According to r²SCAN, Zr2Pt (I4/mcm) has a Fermi-level density of states of 0.99 per eV per atom.
At the r²SCAN level, orthorhombic AmCuBaS$_3$ (Cmcm, #63) shows a Fermi-level density of states of 0.44 per eV per atom.
According to r²SCAN, tetragonal AgCu$_4$Pd$_5$ (P4/mmm, #123) has a Fermi-level density of states of 0.54 per eV per atom.
According to r²SCAN, La3CoGe2 (Pnma) has a Fermi-level density of states of 0.42 per eV per atom.
At the r2SCAN+rVV10 level, Y6PtAs2Te3 (C2/m) shows a Fermi-level density of states of 0.44 per eV per atom.
According to r²SCAN, hexagonal ScO (P6$_3$/m, #176) has a Fermi-level density of states of 0.15 per eV per atom.
According to r²SCAN, V4WRu (Cmmm) has a Fermi-level density of states of 0.46 per eV per atom.
According to r²SCAN, Zr6AgZn5 (Immm) has a Fermi-level density of states of 0.58 per eV per atom.